{"compound": "Fe3NiZnB4", "space_group": "Imm2", "method": "r2SCAN", "shear elastic modulus [GPa]": 129, "E [GPa]": 321}
{"compound": "BiScSe3", "space_group": "C2/m", "method": "r2SCAN+rVV10", "shear elastic modulus [GPa]": 10, "E [GPa]": 26}
{"compound": "CuGe2P3", "space_group": "Cc", "method": "r2SCAN", "shear elastic modulus [GPa]": 59, "E [GPa]": 146}
{"compound": "BaRe2B6", "space_group": "Immm", "method": "r2SCAN", "shear elastic modulus [GPa]": 142.5, "E [GPa]": 356}